Q: What does r2SCAN+U give for He2FeZrF6 (I4/mmm)?
A: The net moment is 0.00 μB/atom.

Q: What does r2SCAN+rVV10 give for cubic PrThSbTe (F-43m) (remark: 4f moments left out)?
A: The net moment is 0.00 μB/atom.

Task: estimate the r²SCAN result for La2MoO6 (P31m).
Answer: net moment 0.00 μB/atom

Task: estimate the r²SCAN result for tetragonal K$_2$BaTa$_2$O$_7$ (I4mm).
Answer: net moment 0.00 μB/atom

Q: What does HSEsol give for monoclinic AgBiSn$_2$Se$_4$ (P2/m)?
A: The net moment is 0.00 μB/atom.

Task: estimate the r2SCAN+rVV10 result for monoclinic CsNaLa$_2$O$_4$ (P2/m).
Answer: net moment 0.00 μB/atom

Q: What does r2SCAN+U+rVV10 give for monoclinic VPO$_4$·H$_2$O (C2/c)?
A: The net moment is 0.22 μB/atom.

Q: What does r²SCAN give for orthorhombic NbMnAs (Pnma)?
A: The net moment is 0.00 μB/atom.

Q: What does r2SCAN+rVV10 give for ZrI2Cl (Pmmn)?
A: The net moment is 0.00 μB/atom.

Q: What does PBE give for LiAg2Sb (Fm-3m)?
A: The net moment is 0.00 μB/atom.

Task: estimate the r2SCAN+rVV10 result for CsInI3 (No. 148).
Answer: net moment 0.00 μB/atom

Task: estimate the r2SCAN+rVV10 result for trigonal Tl$_4$Ba$_3$O$_5$ (P-3m1).
Answer: net moment 0.00 μB/atom

Q: What does r²SCAN give for tetragonal WIr (P4/mmm)?
A: The net moment is 0.00 μB/atom.

Q: What does r2SCAN+rVV10 give for RbPtAuSe2 (Cmcm)?
A: The net moment is 0.00 μB/atom.

Q: What does optB86b-vdW give for TaSBr (R3m)?
A: The net moment is 0.00 μB/atom.

Task: estimate the r²SCAN result for hexagonal Mn$_4$Bi$_3$Sb (P-6m2).
Answer: net moment 1.95 μB/atom

Task: estimate the r²SCAN result for Hf3Ti2Ir3 (P63/mcm) (remark: the magnetic order is undecided).
Answer: net moment 0.00 μB/atom

Task: estimate the r2SCAN+rVV10 result for KCoS2 (I-4m2).
Answer: net moment 0.02 μB/atom

Q: What does PBE give for Na2B2S5 (Cmcm)?
A: The net moment is 0.00 μB/atom.

Q: What does r²SCAN give for rhombohedral RaPbF$_6$ (R-3m)?
A: The net moment is 0.00 μB/atom.

Task: estimate the r2SCAN+U result for triclinic CrReO$_3$F$_3$ (P1).
Answer: net moment 0.00 μB/atom

Task: estimate the r²SCAN result for monoclinic RbTlPbO$_2$ (P2$_1$/c).
Answer: net moment 0.00 μB/atom

Task: estimate the r²SCAN result for Mo3Ru3H4 (P3m1).
Answer: net moment 0.00 μB/atom

Task: estimate the r²SCAN result for triclinic Na$_2$Mn(SO$_4$)F$_2$ (P-1).
Answer: net moment 0.00 μB/atom